DFT (LDA) predicts that V substituting for Ti in C14 Laves phase TiFe2 (P63/mmc) (25% V) has a unit-cell edge length a of 4.562 Å, a c-axis lattice parameter of 7.504 Å, an average nearest-neighbor distance at the 16-coordinate dopant site of 2.699 Å and a lattice volume change on a per-atom basis of -1.709 %.
DFT (PBEsol) gives a Zn atom occupying an Al lattice site (site 2 of 3) in ordered AlP<sub>0.6</sub>Sb<sub>0.4</sub> (#119) (dopant: Zn, 4%) a unit-cell edge length a of 4.036 Å, a c-axis lattice parameter of 29.00 Å, an average nearest-neighbor distance at the 4-coordinate dopant site of 2.399 Å and a lattice volume change on a per-atom basis of -0.300 %.